First-principles data

| Formula | Space group | System | Theory | Remark | Result |
|---|---|---|---|---|---|
| Hf₃Ti₂C₂N₃ | R3̄m | neutral vacancy on the C sublattice, 40-atom simulation cell, with respect to the elemental phases | GAM | doubtful: it includes the strain energy of another functional's geometry | formation energy E_f 0.1 eV |
| Ta₂Ni₃Rh | Amm2 | - | optPBE-vdW | - | volume 14 Å^3/atom |
| lithium niobite (LiNbO₂) | - | substitutional Sb on the Li site, 1/8 substitution | DFT-PBEsol | - | calculated ε(lowest unoccupied) − ε(highest occupied) 0.283 eV |
| Ni₃AuC | R3̄m | - | DFT-r2SCAN | - | net magnetic moment μ 0.2 μB per atom |
| Hf₂NiP(010) slab | P2₁/m | d_slab = 7.1 Å | MS0 | - | density of states N(E) averaged over approximately E_F ± 0.2 eV 0.778 states/eV per atom |
| YAu₂In | - | slab cut parallel to the (110) plane, thickness ~7 Å, Hg replacing the outermost Au atoms | DFT-HSE06 | - | calculated bandgap 0.0 eV |
| LaPdZnGe₂(100) slab | I4̄m2 | d_slab = 4.2 Å | DFT-PBEsol | - | density of states N(E) averaged over approximately E_F ± 0.2 eV 0.337 states/eV per atom |
| Zr₄BN₂ | Cmcm | substitutional C on the N site, 1/12 substitution | DFT (LDA) | - | density of states N(E) averaged over approximately E_F ± 0.4 eV 0.464 states/eV per atom |
| La₂BiTe | I4₁/amd | - | optPBE-vdW | - | volume 36 Å^3/atom |
| HfIrAl₂ | Cmcm | substitutional Ru on the Ir site, 1/8 substitution | HSEsol | - | density of states N(E) averaged over approximately E_F ± 0.4 eV 0.379 states/eV per atom |
| L12 NbRu₃ | - | substitutional Au on the Ru site, 1/24 substitution | DFT-PBEsol | - | substitution energy E_sub -0.2 eV |
| La₃PtCu(010) slab | C2/m | d_slab = 6.1 Å | DFT-HSE06 | - | density of states N(E) averaged over approximately E_F ± 0.2 eV 0.783 states/eV per atom |
| HfCoGe₂(101) slab | P4/nmm | d_slab = 10.4 Å | DFT-r2SCAN | - | surface energy per unit area 1.7 J/m^2 |
| Na₂GeS₃ | P2₁/c | substitutional As on the S site (5-fold site), 1/12 substitution | r2SCAN+D3(BJ) | - | substitution energy E_sub 2.7 eV |
| Mg₃Y₃Pt₂Al(101̄0) slab | P6̄2m | d_slab = 19.3 Å | HISS+SOC | - | calculated bandgap 0.0 eV |
| MnIrPt₂ | P4/mmm | neutral Mn-on-Pt antisite, 32-atom simulation cell, with respect to the elemental phases | DFT-HSE06 | doubtful: it includes the strain energy of another functional's geometry | formation energy E_f -0.3 eV |
| Mg₁₄CuAl | P6̄m2 | neutral Al-on-Mg antisite (next to 2 Cu and 10 Mg), simulation box of 48 atoms | DFT-HSE06 | doubtful | density of states N(E) averaged over approximately E_F ± 0.4 eV 0.295 states/eV per atom |
| Ti3HfCN3 | Amm2 | neutral C interstitial, 32-atom cell, from the pure elements | r2SCAN+SOC | doubtful: it includes the strain energy of another functional's geometry | formation energy E_f 5.1 eV |
| Sr₂Ag₂ZrS₅(010) slab | C2/m | d_slab = 5.8 Å | DFT-PBEsol | - | IP 4.7 eV |
| Nb4SiC2 | Cmcm | Sb substituting for Si, 1 in 6 | DFT-HSE06 | - | substitution energy E_sub 2.1 eV |
| YTaN2 | P63/mmc | (11-20) surface, 7.9 Å film | r2SCAN+SOC | - | density of states N(E) averaged over approximately E_F ± 0.2 eV 0.258 states/eV per atom |
| Y4N2S2Se | C2/m | (010) surface, 5.7 Å film | DFT-HSE06 | - | calculated minimum direct energy gap 1.779 eV |
| Y₄NbN₅(110) slab | I4 | d_slab = 5.3 Å | DFT-PBEsol | - | density of states N(E) averaged over approximately E_F ± 0.2 eV 0.527 states/eV per atom |
| Cr₃Rh₅ | Amm2 | - | DFT-r2SCAN | doubtful | density of states N(E) averaged over approximately E_F ± 0.4 eV 1.098 states/eV per atom; spin polarization P close to the Fermi level 50.18 %; Voigt–Reuss–Hill shear modulus 84.10 GPa; Young's modulus (Voigt–Reuss–Hill average) 218.8 GPa; highest spin magnetic moment among all atomic sites 3.033 μ_B; ν_VRH 0.301 |